Q: What does BEEF-vdW on rev-vdW-DF2 geometries give for an ordered monolayer of the phosphonic acid C6H6F9O3P (R-PO(OH)2 → RPO3H* + H*, R = 1H,1H,2H,2H-perfluorohexyl, H* on a surface anion) on pristine AlN(10-10) (Γ = 3.24 molecules nm⁻², 1/cell) (remark: this kind of calculation missed its lab check; such changes were mostly too negative; protons moved, so the layer isn't quite the equation's product)?
A: The surface-dipole contribution to the work function change on coating (vacuum-level step, no band bending) is 2.80 eV.

Q: What does r2SCAN molecular dynamics give for the recoil ejection of Ga from the surface of clean GaSb(110) (Ga recoil perpendicular to and away from the surface, site 0.77 Å below the outermost atom, 3 Ga–Sb surface bonds, cell area 1.58 nm², 0 K) (remark: not checked against measurements)?
A: The estimated asymptotic outward kinetic energy of Ga for an initial recoil energy of 5.505 eV is 0.28 eV and the estimated asymptotic outward kinetic energy of Ga for an initial recoil energy of 7.112 eV is 1.94 eV.